Relaxed structures from a DFT study of these cases:
- a 2-atom Mn cluster on bare InP(110)
- a single Mn adatom on bare InP(110)
- a 3-atom Mn cluster on bare InP(110)
- a 4-atom Mn cluster on bare InP(110)
- a 5-atom Mn cluster on bare InP(110)
- a 6-atom Mn cluster on bare InP(110)

They can include metastable forms and reference structures, such as a clean host or a free molecule. Learned potentials proposed many of the starting structures, and made any amorphous part.

A slab (In30MnP30, net moment 5 μB), relaxed in r2SCAN+rVV10 with the first 24 atoms held:
61
Lattice="12.4857 0 0 0 11.7716 0 0 0 27.3" pbc="T T F"
P 2.081 1.657 2.001
P 6.243 1.657 2.001
P 10.405 1.657 2.001
P 2.081 7.543 2.001
P 6.243 7.543 2.001
P 10.405 7.543 2.001
In 0 0.414 2.651
In 4.162 0.414 2.651
In 8.324 0.414 2.651
In 0 6.3 2.651
In 4.162 6.3 2.651
In 8.324 6.3 2.651
In 2.081 2.927 4.232
In 6.243 2.927 4.232
In 10.405 2.927 4.232
In 2.081 8.813 4.232
In 6.243 8.813 4.232
In 10.405 8.813 4.232
P 0 4.406 4.312
P 4.162 4.406 4.312
P 8.324 4.406 4.312
P 0 10.292 4.312
P 4.162 10.292 4.312
P 8.324 10.292 4.312
In 0.016 0.011 6.404
In 4.151 0.012 6.404
In 8.327 0.028 6.397
P 2.083 1.541 6.419
P 6.231 1.506 6.385
P 10.425 1.506 6.385
In 0.017 5.876 6.407
In 4.153 5.874 6.408
In 8.329 5.887 6.371
P 2.086 7.398 6.402
P 6.24 7.366 6.369
P 10.417 7.369 6.369
P 8.327 4.283 8.368
In 6.294 8.885 8.424
In 10.356 8.886 8.425
P 4.207 4.417 8.514
P 12.441 4.428 8.517
In 2.081 8.862 8.526
P 4.177 10.315 8.507
P 12.474 10.317 8.508
P 8.325 10.399 8.502
In 6.253 2.806 8.615
In 10.401 2.806 8.613
In 2.079 2.967 8.599
In 8.321 6.116 10
In 0.032 6.346 10.148
In 4.121 6.339 10.142
In 4.198 0.448 10.202
In 12.447 0.448 10.204
P 6.351 7.528 10.682
P 10.288 7.533 10.685
In 8.322 0.03 10.829
P 6.281 1.64 10.849
P 10.364 1.639 10.847
P 2.081 1.658 10.798
P 2.078 7.639 10.818
Mn 8.318 9.12 11.224

A slab (In30MnP30, net moment 5 μB), relaxed in r2SCAN+rVV10 with the first 24 atoms held:
61
Lattice="12.4857 0 0 0 11.7716 0 0 0 27.3" pbc="T T F"
P 2.081 1.657 2.001
P 6.243 1.657 2.001
P 10.405 1.657 2.001
P 2.081 7.543 2.001
P 6.243 7.543 2.001
P 10.405 7.543 2.001
In 0 0.414 2.651
In 4.162 0.414 2.651
In 8.324 0.414 2.651
In 0 6.3 2.651
In 4.162 6.3 2.651
In 8.324 6.3 2.651
In 2.081 2.927 4.232
In 6.243 2.927 4.232
In 10.405 2.927 4.232
In 2.081 8.813 4.232
In 6.243 8.813 4.232
In 10.405 8.813 4.232
P 0 4.406 4.312
P 4.162 4.406 4.312
P 8.324 4.406 4.312
P 0 10.292 4.312
P 4.162 10.292 4.312
P 8.324 10.292 4.312
In 0.011 0.016 6.401
In 4.146 0.015 6.401
In 8.321 0.02 6.404
P 2.079 1.539 6.416
P 6.226 1.501 6.384
P 10.414 1.501 6.385
In 0.012 5.878 6.402
In 4.142 5.88 6.401
In 8.319 5.89 6.368
P 2.076 7.401 6.402
P 6.231 7.365 6.362
P 10.408 7.363 6.362
P 8.321 4.287 8.362
In 6.284 8.884 8.408
In 10.362 8.883 8.408
P 4.205 4.429 8.505
P 12.444 4.418 8.502
In 2.081 8.873 8.522
P 4.175 10.323 8.505
P 12.469 10.321 8.504
P 8.322 10.39 8.525
In 6.249 2.814 8.603
In 10.393 2.813 8.606
In 2.083 2.971 8.591
In 8.326 6.116 9.999
In 0.042 6.342 10.124
In 4.128 6.348 10.13
In 4.204 0.458 10.202
In 12.447 0.458 10.2
P 6.356 7.531 10.67
P 10.301 7.525 10.667
P 2.082 1.663 10.789
P 6.273 1.668 10.845
P 10.378 1.67 10.846
P 2.084 7.636 10.804
In 8.326 0.076 10.877
Mn 8.33 9.153 11.056

A slab (In30MnP30, net moment 5 μB), relaxed in PBEsol with the first 24 atoms held:
61
Lattice="12.4857 0 0 0 11.7716 0 0 0 27.3" pbc="T T F"
P 2.081 1.657 2.001
P 6.243 1.657 2.001
P 10.405 1.657 2.001
P 2.081 7.543 2.001
P 6.243 7.543 2.001
P 10.405 7.543 2.001
In 0 0.414 2.651
In 4.162 0.414 2.651
In 8.324 0.414 2.651
In 0 6.3 2.651
In 4.162 6.3 2.651
In 8.324 6.3 2.651
In 2.081 2.927 4.232
In 6.243 2.927 4.232
In 10.405 2.927 4.232
In 2.081 8.813 4.232
In 6.243 8.813 4.232
In 10.405 8.813 4.232
P 0 4.406 4.312
P 4.162 4.406 4.312
P 8.324 4.406 4.312
P 0 10.292 4.312
P 4.162 10.292 4.312
P 8.324 10.292 4.312
P 6.234 7.346 6.343
P 10.414 7.347 6.343
In 0.015 0.03 6.388
In 4.147 0.03 6.388
In 8.324 0.045 6.381
P 6.229 1.516 6.391
P 10.419 1.516 6.391
P 2.081 1.553 6.416
In 0.024 5.872 6.401
In 4.138 5.872 6.4
In 8.324 5.877 6.376
P 2.081 7.401 6.392
P 8.324 4.301 8.391
In 6.254 8.86 8.377
In 10.394 8.86 8.377
P 4.207 4.429 8.509
P 12.44 4.429 8.509
In 2.081 8.874 8.503
P 4.173 10.327 8.479
P 12.475 10.327 8.48
P 8.324 10.357 8.477
In 6.251 2.822 8.616
In 10.396 2.822 8.616
In 2.081 2.98 8.594
In 8.324 6.159 10.012
In 0.029 6.392 10.092
In 4.133 6.391 10.093
In 4.199 0.459 10.169
In 12.449 0.459 10.169
P 6.355 7.59 10.679
P 10.292 7.59 10.68
Mn 8.324 9.149 10.668
In 8.324 0.05 10.809
P 6.277 1.641 10.843
P 10.37 1.641 10.843
P 2.081 1.658 10.781
P 2.08 7.669 10.787

A slab (In30MnP30, net moment 5 μB), relaxed in rev-vdW-DF2 with the first 24 atoms held:
61
Lattice="12.4857 0 0 0 11.7716 0 0 0 27.3" pbc="T T F"
P 2.081 1.657 2.001
P 6.243 1.657 2.001
P 10.405 1.657 2.001
P 2.081 7.543 2.001
P 6.243 7.543 2.001
P 10.405 7.543 2.001
In 0 0.414 2.651
In 4.162 0.414 2.651
In 8.324 0.414 2.651
In 0 6.3 2.651
In 4.162 6.3 2.651
In 8.324 6.3 2.651
In 2.081 2.927 4.232
In 6.243 2.927 4.232
In 10.405 2.927 4.232
In 2.081 8.813 4.232
In 6.243 8.813 4.232
In 10.405 8.813 4.232
P 0 4.406 4.312
P 4.162 4.406 4.312
P 8.324 4.406 4.312
P 0 10.292 4.312
P 4.162 10.292 4.312
P 8.324 10.292 4.312
In 0.015 0.011 6.431
In 4.147 0.012 6.431
In 8.324 0.013 6.434
P 6.231 1.514 6.423
P 10.418 1.514 6.423
P 2.081 1.553 6.449
In 0.024 5.866 6.437
In 4.138 5.866 6.437
In 8.324 5.873 6.409
P 2.081 7.415 6.433
P 6.234 7.362 6.383
P 10.414 7.362 6.383
P 8.324 4.296 8.439
In 6.268 8.85 8.463
In 10.38 8.85 8.463
P 4.208 4.426 8.566
P 12.439 4.426 8.566
In 2.081 8.86 8.59
P 4.177 10.335 8.563
P 12.471 10.335 8.564
P 8.324 10.383 8.6
In 6.253 2.796 8.681
In 10.395 2.796 8.68
In 2.081 2.956 8.665
In 8.324 6.11 10.14
In 0.039 6.346 10.236
In 4.124 6.346 10.236
In 4.203 0.448 10.317
In 12.445 0.448 10.317
P 6.355 7.577 10.797
P 10.293 7.577 10.797
P 2.081 1.688 10.914
P 2.081 7.679 10.923
Mn 8.324 9.157 10.872
In 8.324 0.079 10.998
P 6.271 1.702 10.976
P 10.377 1.702 10.976

A slab (In30Mn2P30), relaxed in r2SCAN+rVV10 with the first 24 atoms held:
62
Lattice="12.4857 0 0 0 11.7716 0 0 0 27.3" pbc="T T F"
P 2.081 1.657 2.001
P 6.243 1.657 2.001
P 10.405 1.657 2.001
P 2.081 7.543 2.001
P 6.243 7.543 2.001
P 10.405 7.543 2.001
In 0 0.414 2.651
In 4.162 0.414 2.651
In 8.324 0.414 2.651
In 0 6.3 2.651
In 4.162 6.3 2.651
In 8.324 6.3 2.651
In 2.081 2.927 4.232
In 6.243 2.927 4.232
In 10.405 2.927 4.232
In 2.081 8.813 4.232
In 6.243 8.813 4.232
In 10.405 8.813 4.232
P 0 4.406 4.312
P 4.162 4.406 4.312
P 8.324 4.406 4.312
P 0 10.292 4.312
P 4.162 10.292 4.312
P 8.324 10.292 4.312
P 6.242 1.289 6.192
P 2.098 1.45 6.335
P 10.399 1.508 6.411
In 4.149 5.927 6.399
In 8.338 5.946 6.379
In 12.476 5.932 6.395
P 2.074 7.428 6.42
P 6.245 7.404 6.387
P 10.403 7.471 6.438
In 12.481 11.77 6.407
In 4.112 11.625 6.488
In 8.386 11.683 6.451
In 6.13 2.726 8.16
In 2.1 2.858 8.445
P 8.249 4.436 8.443
In 10.383 2.998 8.524
P 0.027 4.424 8.466
P 4.193 4.409 8.459
P 0.073 10.354 8.534
In 6.124 8.686 8.623
In 2.21 8.824 8.611
In 10.412 8.967 8.585
P 8.214 10.338 8.637
P 4.22 10.365 8.669
Mn 6.19 4.684 10.128
In 0.05 6.327 10.126
In 8.515 6.386 10.143
In 12.435 0.517 10.163
In 8.289 0.627 10.167
P 2.195 1.528 10.642
P 6.259 2.155 10.656
P 6.172 7.116 10.701
P 10.396 1.817 10.822
P 10.504 7.641 10.799
Mn 3.988 3.051 10.9
P 2.034 7.63 10.865
In 3.736 5.781 11.035
In 4.267 11.461 11.221

A slab (In30Mn2P30), relaxed in r2SCAN+rVV10 with the first 24 atoms held:
62
Lattice="12.4857 0 0 0 11.7716 0 0 0 27.3" pbc="T T F"
P 2.081 1.657 2.001
P 6.243 1.657 2.001
P 10.405 1.657 2.001
P 2.081 7.543 2.001
P 6.243 7.543 2.001
P 10.405 7.543 2.001
In 0 0.414 2.651
In 4.162 0.414 2.651
In 8.324 0.414 2.651
In 0 6.3 2.651
In 4.162 6.3 2.651
In 8.324 6.3 2.651
In 2.081 2.927 4.232
In 6.243 2.927 4.232
In 10.405 2.927 4.232
In 2.081 8.813 4.232
In 6.243 8.813 4.232
In 10.405 8.813 4.232
P 0 4.406 4.312
P 4.162 4.406 4.312
P 8.324 4.406 4.312
P 0 10.292 4.312
P 4.162 10.292 4.312
P 8.324 10.292 4.312
In 8.323 -0.001 6.377
P 2.081 1.53 6.401
P 6.234 1.474 6.355
P 10.413 1.474 6.356
In 0.012 5.898 6.397
In 4.149 5.897 6.397
In 8.323 5.905 6.423
P 2.081 7.413 6.404
P 6.233 7.384 6.387
P 10.413 7.383 6.387
In 0.026 11.769 6.397
In 4.135 11.769 6.397
In 6.255 2.96 8.418
In 10.395 2.962 8.417
P 8.326 10.202 8.39
In 2.082 2.981 8.542
P 4.177 4.437 8.502
P 12.473 4.439 8.502
P 4.184 10.307 8.483
P 12.466 10.306 8.483
P 8.324 4.47 8.565
In 6.238 8.739 8.578
In 10.414 8.738 8.577
In 2.082 8.838 8.576
In 8.327 0.256 10.051
In 0.036 0.455 10.123
In 4.13 0.456 10.121
In 4.199 6.349 10.184
In 12.453 6.35 10.184
P 6.335 1.658 10.705
P 10.316 1.663 10.705
P 2.083 1.743 10.806
Mn 8.322 3.307 10.825
P 2.084 7.548 10.788
P 6.235 7.618 10.83
P 10.418 7.619 10.83
In 8.326 6.115 10.875
Mn 8.381 4.422 13.157

A slab (In30Mn2P30), relaxed in r2SCAN+rVV10 with the first 24 atoms held:
62
Lattice="12.4857 0 0 0 11.7716 0 0 0 27.3" pbc="T T F"
P 2.081 1.657 2.001
P 6.243 1.657 2.001
P 10.405 1.657 2.001
P 2.081 7.543 2.001
P 6.243 7.543 2.001
P 10.405 7.543 2.001
In 0 0.414 2.651
In 4.162 0.414 2.651
In 8.324 0.414 2.651
In 0 6.3 2.651
In 4.162 6.3 2.651
In 8.324 6.3 2.651
In 2.081 2.927 4.232
In 6.243 2.927 4.232
In 10.405 2.927 4.232
In 2.081 8.813 4.232
In 6.243 8.813 4.232
In 10.405 8.813 4.232
P 0 4.406 4.312
P 4.162 4.406 4.312
P 8.324 4.406 4.312
P 0 10.292 4.312
P 4.162 10.292 4.312
P 8.324 10.292 4.312
P 10.415 7.288 6.295
In 0.001 0.04 6.399
In 4.17 0.004 6.415
In 8.29 0.011 6.391
P 2.096 1.511 6.396
P 6.234 1.533 6.416
P 10.38 1.502 6.383
In 0.056 5.871 6.377
In 4.176 5.886 6.411
In 8.282 5.851 6.416
P 2.093 7.413 6.397
P 6.243 7.41 6.413
In 10.346 8.712 8.344
P 0.019 4.312 8.383
P 4.198 4.401 8.488
P 8.358 4.4 8.524
In 2.041 8.89 8.505
P 8.306 10.319 8.461
In 10.411 2.839 8.598
In 2.124 2.872 8.603
In 6.205 8.86 8.56
P 4.133 10.365 8.556
P 12.405 10.421 8.589
In 6.305 2.847 8.663
Mn 10.2 11.34 9.469
In 0.014 6.165 10.005
In 4.183 6.307 10.127
In 8.247 6.318 10.153
Mn 0.151 0.472 10.254
In 4.165 0.531 10.271
P 10.469 7.507 10.649
P 10.529 1.488 10.714
P 1.994 7.529 10.72
P 2.059 1.704 10.839
P 6.217 7.617 10.83
P 6.262 1.684 10.895
In 8.094 11.606 11.276
In 12.378 9.499 11.604

A slab (In30Mn2P30), relaxed in PBEsol with the first 24 atoms held:
62
Lattice="12.4857 0 0 0 11.7716 0 0 0 27.3" pbc="T T F"
P 2.081 1.657 2.001
P 6.243 1.657 2.001
P 10.405 1.657 2.001
P 2.081 7.543 2.001
P 6.243 7.543 2.001
P 10.405 7.543 2.001
In 0 0.414 2.651
In 4.162 0.414 2.651
In 8.324 0.414 2.651
In 0 6.3 2.651
In 4.162 6.3 2.651
In 8.324 6.3 2.651
In 2.081 2.927 4.232
In 6.243 2.927 4.232
In 10.405 2.927 4.232
In 2.081 8.813 4.232
In 6.243 8.813 4.232
In 10.405 8.813 4.232
P 0 4.406 4.312
P 4.162 4.406 4.312
P 8.324 4.406 4.312
P 0 10.292 4.312
P 4.162 10.292 4.312
P 8.324 10.292 4.312
P 6.239 1.233 6.138
P 2.093 1.444 6.33
P 10.402 1.505 6.4
In 4.152 5.962 6.364
In 8.345 5.967 6.371
In 12.473 5.954 6.378
P 2.073 7.443 6.426
P 6.25 7.42 6.383
P 10.407 7.493 6.441
In 8.404 11.671 6.449
In 12.475 11.761 6.41
In 4.093 11.605 6.497
In 6.205 2.669 8.091
In 2.05 2.862 8.419
P 0.008 4.438 8.434
P 4.265 4.379 8.396
P 8.239 4.441 8.418
In 10.376 2.998 8.504
P 0.082 10.36 8.548
In 6.112 8.721 8.604
In 2.208 8.827 8.628
In 10.405 8.977 8.607
P 8.211 10.351 8.64
P 4.203 10.397 8.704
Mn 6.167 4.692 9.901
In 0.034 0.603 10.097
In 8.293 0.699 10.114
In 0.021 6.332 10.1
In 8.468 6.359 10.143
Mn 4.039 3.105 10.407
P 6.254 2.291 10.621
P 6.087 7.021 10.572
P 2.24 1.684 10.724
P 10.437 1.841 10.796
P 10.466 7.618 10.798
P 2.022 7.594 10.859
In 3.68 5.689 10.951
In 4.375 11.694 11.19

A slab (In30Mn2P30), relaxed in rev-vdW-DF2 with the first 24 atoms held:
62
Lattice="12.4857 0 0 0 11.7716 0 0 0 27.3" pbc="T T F"
P 2.081 1.657 2.001
P 6.243 1.657 2.001
P 10.405 1.657 2.001
P 2.081 7.543 2.001
P 6.243 7.543 2.001
P 10.405 7.543 2.001
In 0 0.414 2.651
In 4.162 0.414 2.651
In 8.324 0.414 2.651
In 0 6.3 2.651
In 4.162 6.3 2.651
In 8.324 6.3 2.651
In 2.081 2.927 4.232
In 6.243 2.927 4.232
In 10.405 2.927 4.232
In 2.081 8.813 4.232
In 6.243 8.813 4.232
In 10.405 8.813 4.232
P 0 4.406 4.312
P 4.162 4.406 4.312
P 8.324 4.406 4.312
P 0 10.292 4.312
P 4.162 10.292 4.312
P 8.324 10.292 4.312
P 6.24 1.264 6.195
P 2.098 1.452 6.361
P 10.4 1.517 6.44
In 4.152 5.934 6.416
In 8.343 5.949 6.411
In 12.476 5.934 6.424
P 6.248 7.421 6.416
In 12.475 11.755 6.446
P 2.076 7.444 6.459
P 10.407 7.489 6.472
In 4.102 11.596 6.53
In 8.4 11.665 6.486
In 6.183 2.668 8.2
In 2.066 2.834 8.498
P 0.021 4.44 8.52
P 4.235 4.395 8.514
P 8.236 4.452 8.494
In 10.375 2.99 8.584
P 0.079 10.35 8.601
In 6.101 8.687 8.68
In 2.22 8.807 8.696
In 10.403 8.951 8.669
P 8.205 10.339 8.696
P 4.209 10.404 8.767
Mn 6.151 4.7 10.056
In 12.474 0.541 10.239
In 0.035 6.326 10.24
In 8.291 0.647 10.255
In 8.482 6.347 10.292
Mn 4.026 3.09 10.632
P 6.097 7.059 10.73
P 2.223 1.627 10.804
P 6.258 2.263 10.755
P 10.42 1.857 10.927
P 10.477 7.65 10.928
P 2.022 7.654 10.994
In 3.664 5.704 11.188
In 4.322 11.548 11.368

A slab (In30Mn2P30, net moment 2 μB), relaxed in PBEsol with the first 24 atoms held:
62
Lattice="12.4857 0 0 0 11.7716 0 0 0 27.3" pbc="T T F"
P 2.081 1.657 2.001
P 6.243 1.657 2.001
P 10.405 1.657 2.001
P 2.081 7.543 2.001
P 6.243 7.543 2.001
P 10.405 7.543 2.001
In 0 0.414 2.651
In 4.162 0.414 2.651
In 8.324 0.414 2.651
In 0 6.3 2.651
In 4.162 6.3 2.651
In 8.324 6.3 2.651
In 2.081 2.927 4.232
In 6.243 2.927 4.232
In 10.405 2.927 4.232
In 2.081 8.813 4.232
In 6.243 8.813 4.232
In 10.405 8.813 4.232
P 0 4.406 4.312
P 4.162 4.406 4.312
P 8.324 4.406 4.312
P 0 10.292 4.312
P 4.162 10.292 4.312
P 8.324 10.292 4.312
P 6.226 1.418 6.315
P 10.432 1.435 6.33
In 8.312 6.01 6.306
P 2.098 1.494 6.39
In 0.026 5.937 6.371
In 4.138 5.93 6.377
P 6.209 7.428 6.395
P 10.43 7.419 6.393
P 2.083 7.468 6.429
In 0.04 11.739 6.411
In 4.144 11.708 6.424
In 8.332 11.744 6.43
In 10.484 2.993 8.309
P 8.298 4.418 8.286
In 6.087 2.866 8.366
In 2.07 2.972 8.495
P 0.025 4.472 8.465
P 4.133 4.455 8.462
P 8.337 10.254 8.479
P 12.437 10.33 8.543
In 6.315 8.718 8.632
In 10.37 8.739 8.611
In 2.108 8.91 8.619
P 4.253 10.321 8.57
Mn 8.273 2.939 9.936
In 4.24 0.692 9.979
In 0.022 0.586 10.078
In 4.235 6.341 10.159
In 0.014 6.371 10.152
In 8.409 5.77 10.647
In 8.281 11.646 10.619
P 10.155 1.678 10.687
P 2.099 1.806 10.78
P 6.539 1.754 10.836
P 6.392 7.391 10.806
P 10.362 7.453 10.796
P 2.127 7.553 10.79
Mn 8.88 3.336 11.943

A slab (In30Mn2P30), relaxed in rev-vdW-DF2 with the first 24 atoms held:
62
Lattice="12.4857 0 0 0 11.7716 0 0 0 27.3" pbc="T T F"
P 2.081 1.657 2.001
P 6.243 1.657 2.001
P 10.405 1.657 2.001
P 2.081 7.543 2.001
P 6.243 7.543 2.001
P 10.405 7.543 2.001
In 0 0.414 2.651
In 4.162 0.414 2.651
In 8.324 0.414 2.651
In 0 6.3 2.651
In 4.162 6.3 2.651
In 8.324 6.3 2.651
In 2.081 2.927 4.232
In 6.243 2.927 4.232
In 10.405 2.927 4.232
In 2.081 8.813 4.232
In 6.243 8.813 4.232
In 10.405 8.813 4.232
P 0 4.406 4.312
P 4.162 4.406 4.312
P 8.324 4.406 4.312
P 0 10.292 4.312
P 4.162 10.292 4.312
P 8.324 10.292 4.312
P 6.236 1.434 6.348
P 2.082 1.506 6.42
P 10.443 1.456 6.389
In 0.019 5.907 6.418
In 4.125 5.908 6.421
In 8.293 5.972 6.371
P 6.202 7.437 6.439
P 10.415 7.41 6.43
P 2.074 7.453 6.444
In 4.128 11.724 6.448
In 8.35 11.749 6.433
In 0.048 11.691 6.497
In 6.106 2.958 8.36
In 10.431 2.99 8.423
P 4.058 4.429 8.517
P 0.018 4.452 8.549
P 8.274 4.46 8.472
P 8.398 10.194 8.499
In 10.567 8.771 8.649
In 2.042 8.882 8.646
P 4.226 10.294 8.588
In 2.002 2.821 8.655
In 6.298 8.706 8.713
P 0.015 10.443 8.707
In 8.206 0.219 10.214
In 3.955 0.469 10.208
In 0.055 6.334 10.292
In 4.226 6.279 10.276
Mn 8.078 3.129 10.415
P 6.224 1.699 10.762
P 10.139 1.853 10.792
In 8.426 5.962 10.792
P 2.152 7.584 10.899
P 10.443 7.56 10.919
P 2.013 1.767 10.97
P 6.334 7.477 10.966
In 12.456 11.673 11.233
Mn 9.537 3.706 12.167

A slab (In30Mn3P30, net moment 5 μB), relaxed in r2SCAN+rVV10 with the first 24 atoms held:
63
Lattice="12.4857 0 0 0 11.7716 0 0 0 27.3" pbc="T T F"
P 2.081 1.657 2.001
P 6.243 1.657 2.001
P 10.405 1.657 2.001
P 2.081 7.543 2.001
P 6.243 7.543 2.001
P 10.405 7.543 2.001
In 0 0.414 2.651
In 4.162 0.414 2.651
In 8.324 0.414 2.651
In 0 6.3 2.651
In 4.162 6.3 2.651
In 8.324 6.3 2.651
In 2.081 2.927 4.232
In 6.243 2.927 4.232
In 10.405 2.927 4.232
In 2.081 8.813 4.232
In 6.243 8.813 4.232
In 10.405 8.813 4.232
P 0 4.406 4.312
P 4.162 4.406 4.312
P 8.324 4.406 4.312
P 0 10.292 4.312
P 4.162 10.292 4.312
P 8.324 10.292 4.312
P 2.086 1.449 6.339
P 6.269 1.474 6.378
P 10.389 1.471 6.376
In 4.195 5.945 6.374
In 8.327 5.884 6.409
In 12.459 5.946 6.374
P 2.085 7.393 6.387
P 6.275 7.426 6.411
P 10.38 7.428 6.414
In 4.192 11.758 6.393
In 12.465 11.756 6.393
In 8.327 11.694 6.476
In 2.08 3.035 8.308
P 4.201 4.452 8.429
P 12.446 4.452 8.427
P 4.167 10.214 8.448
P 12.48 10.207 8.444
In 6.252 2.897 8.501
In 10.395 2.898 8.496
P 8.324 4.398 8.511
In 2.083 8.711 8.584
In 6.375 8.85 8.584
In 10.272 8.849 8.587
P 8.323 10.497 8.693
In 12.394 0.315 10.047
In 4.251 0.319 10.053
In 8.325 6.3 10.191
In 4.301 6.082 10.486
In 12.344 6.082 10.491
P 2.079 1.64 10.565
P 5.991 1.865 10.849
P 10.653 1.86 10.84
P 2.082 7.461 10.794
P 6.276 7.578 10.807
P 10.371 7.582 10.812
Mn 0.174 3.311 11.074
Mn 3.981 3.312 11.077
In 8.325 11.724 11.32
Mn 2.08 5.257 11.89

A slab (In30Mn3P30, net moment 5 μB), relaxed in r2SCAN+rVV10 with the first 24 atoms held:
63
Lattice="12.4857 0 0 0 11.7716 0 0 0 27.3" pbc="T T F"
P 2.081 1.657 2.001
P 6.243 1.657 2.001
P 10.405 1.657 2.001
P 2.081 7.543 2.001
P 6.243 7.543 2.001
P 10.405 7.543 2.001
In 0 0.414 2.651
In 4.162 0.414 2.651
In 8.324 0.414 2.651
In 0 6.3 2.651
In 4.162 6.3 2.651
In 8.324 6.3 2.651
In 2.081 2.927 4.232
In 6.243 2.927 4.232
In 10.405 2.927 4.232
In 2.081 8.813 4.232
In 6.243 8.813 4.232
In 10.405 8.813 4.232
P 0 4.406 4.312
P 4.162 4.406 4.312
P 8.324 4.406 4.312
P 0 10.292 4.312
P 4.162 10.292 4.312
P 8.324 10.292 4.312
P 6.256 7.324 6.326
In 4.17 0.02 6.404
In 8.291 0.046 6.373
In 0.039 0.071 6.372
P 10.402 1.49 6.384
P 2.115 1.566 6.42
P 6.224 1.553 6.423
In 4.175 5.851 6.416
In 12.473 5.858 6.404
P 2.085 7.337 6.351
P 10.396 7.348 6.363
In 8.328 5.8 6.486
In 6.256 8.747 8.415
In 2.079 8.867 8.374
In 10.441 8.909 8.363
P 8.286 10.303 8.433
P 12.383 4.308 8.456
P 4.189 10.292 8.49
P 0.05 10.392 8.456
In 10.253 2.792 8.594
In 2.089 2.963 8.61
In 6.329 2.969 8.609
P 4.18 4.492 8.584
P 8.361 4.487 8.642
In 12.358 6.206 10.048
In 4.179 0.434 10.163
In 4.206 6.465 10.189
In 8.154 0.091 10.569
In 0.179 0.228 10.604
P 6.425 7.499 10.668
P 1.928 7.563 10.672
P 10.38 1.464 10.777
P 2.156 1.736 10.833
P 6.233 1.676 10.821
P 10.546 7.876 10.78
Mn 8.299 9.013 10.894
Mn 0.091 9.224 11.019
In 8.323 5.417 11.25
Mn 10.434 10.854 11.687

A slab (In30Mn3P30, net moment 3 μB), relaxed in r2SCAN+rVV10 with the first 24 atoms held:
63
Lattice="12.4857 0 0 0 11.7716 0 0 0 27.3" pbc="T T F"
P 2.081 1.657 2.001
P 6.243 1.657 2.001
P 10.405 1.657 2.001
P 2.081 7.543 2.001
P 6.243 7.543 2.001
P 10.405 7.543 2.001
In 0 0.414 2.651
In 4.162 0.414 2.651
In 8.324 0.414 2.651
In 0 6.3 2.651
In 4.162 6.3 2.651
In 8.324 6.3 2.651
In 2.081 2.927 4.232
In 6.243 2.927 4.232
In 10.405 2.927 4.232
In 2.081 8.813 4.232
In 6.243 8.813 4.232
In 10.405 8.813 4.232
P 0 4.406 4.312
P 4.162 4.406 4.312
P 8.324 4.406 4.312
P 0 10.292 4.312
P 4.162 10.292 4.312
P 8.324 10.292 4.312
P 2.082 7.156 6.201
P 6.235 7.324 6.328
P 10.414 7.324 6.329
In 4.198 0.09 6.369
In 8.325 0.058 6.386
In 12.453 0.09 6.369
P 2.082 1.513 6.391
P 6.265 1.587 6.442
P 10.384 1.587 6.442
In 8.325 5.85 6.42
In 4.21 5.737 6.494
In 12.439 5.737 6.494
In 2.082 8.461 8.26
In 6.283 8.772 8.395
In 10.367 8.773 8.396
P 0.051 10.258 8.387
P 4.113 10.258 8.387
P 8.325 10.344 8.468
In 2.081 2.89 8.574
In 6.15 3.047 8.613
In 10.497 3.046 8.612
P 8.324 4.516 8.596
P 0.081 4.503 8.68
P 4.08 4.503 8.681
Mn 2.084 10.744 9.777
In 8.326 6.549 10.15
In 8.325 0.477 10.156
P 2.083 1.266 10.606
Mn 4.35 9.178 10.622
Mn 12.303 9.178 10.624
P 6.083 7.572 10.684
P 10.567 7.573 10.685
In 4.473 0.171 10.783
In 12.18 0.172 10.78
P 10.317 1.811 10.849
P 2.084 8.391 10.832
P 6.334 1.812 10.851
In 0.211 5.673 11.23
In 3.951 5.676 11.233

A slab (In30Mn3P30, net moment 13 μB), relaxed in r2SCAN+rVV10 with the first 24 atoms held:
63
Lattice="12.4857 0 0 0 11.7716 0 0 0 27.3" pbc="T T F"
P 2.081 1.657 2.001
P 6.243 1.657 2.001
P 10.405 1.657 2.001
P 2.081 7.543 2.001
P 6.243 7.543 2.001
P 10.405 7.543 2.001
In 0 0.414 2.651
In 4.162 0.414 2.651
In 8.324 0.414 2.651
In 0 6.3 2.651
In 4.162 6.3 2.651
In 8.324 6.3 2.651
In 2.081 2.927 4.232
In 6.243 2.927 4.232
In 10.405 2.927 4.232
In 2.081 8.813 4.232
In 6.243 8.813 4.232
In 10.405 8.813 4.232
P 0 4.406 4.312
P 4.162 4.406 4.312
P 8.324 4.406 4.312
P 0 10.292 4.312
P 4.162 10.292 4.312
P 8.324 10.292 4.312
In 0.049 0.095 6.337
In 8.274 0.094 6.338
P 2.066 7.289 6.301
P 6.257 7.289 6.301
In 4.162 0.046 6.378
P 10.404 1.492 6.397
P 2.112 1.583 6.427
P 6.212 1.584 6.428
In 4.162 5.836 6.41
P 10.404 7.333 6.375
In 8.347 5.786 6.497
In 12.461 5.786 6.496
In 2.139 8.737 8.351
In 6.186 8.737 8.352
In 10.406 8.861 8.392
P 0.081 10.294 8.365
P 4.162 10.302 8.434
P 8.245 10.294 8.366
In 10.405 2.87 8.572
In 2.005 3.038 8.589
In 6.322 3.036 8.592
P 4.163 4.495 8.58
P 8.406 4.474 8.661
P 12.404 4.474 8.66
In 4.16 0.43 10.101
In 4.162 6.499 10.15
In 0.222 0.229 10.396
In 8.099 0.223 10.403
P 1.926 7.515 10.64
P 6.4 7.509 10.637
Mn 0.198 9.111 10.627
Mn 8.127 9.107 10.626
P 10.403 1.399 10.786
P 2.144 1.724 10.797
P 6.177 1.721 10.798
P 10.407 8.351 10.987
In 8.504 5.601 11.215
In 12.313 5.603 11.21
Mn 10.405 10.786 11.268
